Calculated properties

With DD-RSH-CAM, we obtain for RhAsSe (space group P2<sub>1</sub>3, no. 198) (at 10 GPa) a theoretical E<sub>g</sub> (direct) of 1.936 eV.
Calculations on K<sub>2</sub>CdGeTe<sub>4</sub> (space group I-4, no. 82) with GGA-PBEsol (remark: doubtful: the cell is unstable against strain in DFT) yield a single-crystal elastic constant C11 of 38.66 GPa, a single-crystal elastic constant C12 of 16.34 GPa, a single-crystal elastic constant C13 of 12.94 GPa, a single-crystal elastic constant C33 of 15.83 GPa and a single-crystal elastic constant C44 of 5.98 GPa.
With GGA-PBEsol, we obtain for W3Ta (space group Pm-3n) a ΔH<sub>f</sub> of 0.12 eV atom⁻¹.
Calculations on RbMg<sub>4</sub>Sb<sub>3</sub> (space group P4/mmm, no. 123) with vdW-DF2 yield a bulk modulus B of 21 GPa.
With GGA-PBEsol, we obtain for Na3LiBr4 (space group Pm-3m) a speed of sound (shear waves, polycrystal) of 1.994 km/s and a θ<sub>D</sub> from elastic constants of 226.5 K.
With GGA-PBEsol, we obtain for YCrO<sub>3</sub> (yttrium chromite) (space group R-3c, no. 167) (remark: not the ground state) a magnetization M of 0.60 μB per atom.
With HSE, we obtain for Mg2Sc2Au3Zn (space group P-4m2) a theoretical bandgap energy of 0.00 eV.
Calculations on NbCoSi (space group F-43m, no. 216) (+3% uniaxial strain along [111]) with LDA yield a volume per atom of 14.3 A^3/atom.